Calculated properties

gaseous CoF(OH), name: fluoro(hydroxo)cobalt / binary-encounter-Bethe (BEB) theory on Hartree-Fock orbitals with an ωB97M-V threshold (remark: not checked against measurements; its ionization threshold is unsure; Hartree-Fock's electronic state may differ from DFT's) / total electron-impact ionization cross section at 100 eV: 5.78 Å² / total electron-impact ionization cross section at 200 eV: 5.37 Å² / total electron-impact ionization cross section at 500 eV: 3.66 Å² / total electron-impact ionization cross section at 1000 eV: 2.37 Å²
gaseous CoBr3, name: cobalt tribromide / binary-encounter-Bethe (BEB) theory on Hartree-Fock orbitals with an ωB97M-V threshold (remark: not checked against measurements; Hartree-Fock's electronic state may differ from DFT's) / total electron-impact ionization cross section at 100 eV: 12.9 Å² / total electron-impact ionization cross section at 200 eV: 10.0 Å² / total electron-impact ionization cross section at 500 eV: 5.87 Å² / total electron-impact ionization cross section at 1000 eV: 3.57 Å²
gaseous CH2, name: methylene / binary-encounter-Bethe (BEB) theory on Hartree-Fock orbitals with an ωB97M-V threshold (remark: not checked against measurements) / total electron-impact ionization cross section at 100 eV: 2.66 Å² / total electron-impact ionization cross section at 200 eV: 2.09 Å² / total electron-impact ionization cross section at 500 eV: 1.21 Å² / total electron-impact ionization cross section at 1000 eV: 0.731 Å²
gaseous TaO(OMe)3, name: trimethoxooxotantalum / binary-encounter-Bethe (BEB) theory on Hartree-Fock orbitals with an ωB97M-V threshold (remark: not checked against measurements; Hartree-Fock's electronic state may differ from DFT's) / total electron-impact ionization cross section at 100 eV: 17.4 Å² / total electron-impact ionization cross section at 200 eV: 14.6 Å² / total electron-impact ionization cross section at 500 eV: 8.99 Å² / total electron-impact ionization cross section at 1000 eV: 5.55 Å²
gaseous ZnH2, name: zinc dihydride / binary-encounter-Bethe (BEB) theory on Hartree-Fock orbitals with an ωB97M-V threshold (remark: not checked against measurements) / total electron-impact ionization cross section at 100 eV: 3.76 Å² / total electron-impact ionization cross section at 200 eV: 3.16 Å² / total electron-impact ionization cross section at 500 eV: 2.10 Å² / total electron-impact ionization cross section at 1000 eV: 1.38 Å²
gaseous SiOI2, name: diiodooxosilicon / binary-encounter-Bethe (BEB) theory on Hartree-Fock orbitals with an ωB97M-V threshold (remark: not checked against measurements) / total electron-impact ionization cross section at 100 eV: 12.3 Å² / total electron-impact ionization cross section at 200 eV: 9.34 Å² / total electron-impact ionization cross section at 500 eV: 5.29 Å² / total electron-impact ionization cross section at 1000 eV: 3.16 Å²
gaseous Br2, name: bromine / binary-encounter-Bethe (BEB) theory on Hartree-Fock orbitals with an ωB97M-V threshold (remark: not checked against measurements) / total electron-impact ionization cross section at 100 eV: 7.48 Å² / total electron-impact ionization cross section at 200 eV: 5.58 Å² / total electron-impact ionization cross section at 500 eV: 3.11 Å² / total electron-impact ionization cross section at 1000 eV: 1.85 Å²
gaseous WCl6, name: tungsten hexachloride / binary-encounter-Bethe (BEB) theory on Hartree-Fock orbitals with an ωB97M-V threshold (remark: not checked against measurements; Hartree-Fock's electronic state may differ from DFT's) / total electron-impact ionization cross section at 100 eV: 20.9 Å² / total electron-impact ionization cross section at 200 eV: 16.4 Å² / total electron-impact ionization cross section at 500 eV: 9.48 Å² / total electron-impact ionization cross section at 1000 eV: 5.71 Å²
gaseous SiCl4(NHMe2), name: tetrachloro(dimethylamine)silicon / binary-encounter-Bethe (BEB) theory on Hartree-Fock orbitals with an ωB97M-V threshold (remark: not checked against measurements) / total electron-impact ionization cross section at 100 eV: 21.8 Å² / total electron-impact ionization cross section at 200 eV: 17.1 Å² / total electron-impact ionization cross section at 500 eV: 9.86 Å² / total electron-impact ionization cross section at 1000 eV: 5.93 Å²
gaseous TaCl5(NHMe2), name: pentachloro(dimethylamine)tantalum / binary-encounter-Bethe (BEB) theory on Hartree-Fock orbitals with an ωB97M-V threshold (remark: not checked against measurements; its ionization threshold is unsure; Hartree-Fock's electronic state may differ from DFT's) / total electron-impact ionization cross section at 100 eV: 25.2 Å² / total electron-impact ionization cross section at 200 eV: 19.9 Å² / total electron-impact ionization cross section at 500 eV: 11.6 Å² / total electron-impact ionization cross section at 1000 eV: 7.01 Å²
gaseous GeCl3(NSi2H6), name: trichloro(disilylamino)germane / binary-encounter-Bethe (BEB) theory on Hartree-Fock orbitals with an ωB97M-V threshold (remark: not checked against measurements) / total electron-impact ionization cross section at 100 eV: 19.9 Å² / total electron-impact ionization cross section at 200 eV: 15.3 Å² / total electron-impact ionization cross section at 500 eV: 8.75 Å² / total electron-impact ionization cross section at 1000 eV: 5.24 Å²
gaseous ScCl3(NH3), name: amminetrichloroscandium / binary-encounter-Bethe (BEB) theory on Hartree-Fock orbitals with an ωB97M-V threshold (remark: not checked against measurements; Hartree-Fock's electronic state may differ from DFT's) / total electron-impact ionization cross section at 100 eV: 14.7 Å² / total electron-impact ionization cross section at 200 eV: 11.6 Å² / total electron-impact ionization cross section at 500 eV: 6.72 Å² / total electron-impact ionization cross section at 1000 eV: 4.06 Å²